## KInSe2 [I-42d]
r2SCAN+rVV10 results
ρ: 4.11 g/cc
energy relative to the most stable decomposition products: 52 meV per atom
cohesive energy: 3.30 eV per atom

## ordered MgSe₀.₅S₀.₅ [P4̄m2]
derived from diffusion Monte Carlo on cohesion (with LDA's fixed nodes) and from the RPA on formation and cohesion (on r2SCAN's orbitals) results
RPA underbinding in the cohesive energy: 0.15 eV per atom

## Li2FeSiO4 [Pmn21]
r²SCAN results
ΔH_f: -2.37 eV per atom

## stannite Ag₂ZnSnS₄(001) surface
r2SCAN+rVV10 results
ionization energy: 5.29 eV

## SnIrTe [P2₁/c]
r²SCAN results
magnetization M: 0.00 μB per atom

## PdAl₂ [Fm3̄m], type: rutile
a second structure type results
ΔV/V_initial (initial phase → rutile phase): 12.9 %
DFT energy gap shift ΔE_g on conversion to the rutile-type polymorph: 0.00 eV

## LaCr2Si2C [P4/mmm]
GGA-PBEsol results
bulk modulus K: 163 GPa

## CdCr₂SeS₃ [Imm2]
r²SCAN results
bulk modulus K: 84 GPa

## NaCl-type PaN
r²SCAN results
ΔH_f: -1.78 eV per atom

## YFeH₄ [Cmcm]
r2SCAN+rVV10 results
ρ: 5.11 g/cc
energy relative to the most stable decomposition products: 46 meV per atom
cohesive energy: 3.57 eV per atom

## ordered CaSiAs₀.₅P₁.₅ [Cmm2]
r²SCAN results
ρ: 2.59 g/cc
energy relative to the most stable decomposition products: 337 meV per atom
cohesive energy: 3.79 eV per atom

## delafossite CuInO₂ [R3̄m]
r2SCAN+rVV10 results
ΔH_f: -1.36 eV per atom

## SrSiF6 [R-3m]
r²SCAN results
ρ: 4.10 g/cc
energy relative to the most stable decomposition products: -106 meV per atom
cohesive energy: 5.28 eV per atom

## NaTlO [C2/m]
r²SCAN results
volume: 19.5 A^3/atom

## Rh7Pt [Fm-3m], (100) surface
r²SCAN results
E_surf: 2.56 J/m^2

## Na₂H(BH₄) [R3m]
r²SCAN results
ΔH_f: -0.31 eV per atom